Calculated properties

r2SCAN+U gives LiScMo₃O₈ (lithium scandium molybdenum oxide) (#156) a density of 5.52 g/cm3. Measurements on it find a density of 5.51 g/cm³ (powder).
r2SCAN+U gives Cr₂O₃F (#1) a density of 4.77 g/cm3, an energy above the convex hull of competing phases of 29 meV per atom and a DOS at the Fermi level of 0.15 per eV per atom.
r2SCAN+rVV10 gives CuTl₃BrCl₄ (#15) a density of 6.10 g/cm3 and an E_coh per atom of 2.98 eV/atom.
r2SCAN+rVV10 predicts that B₂SeS₂ (#8) has a density of 2.17 g/cm3 and an E_coh per atom of 4.66 eV/atom.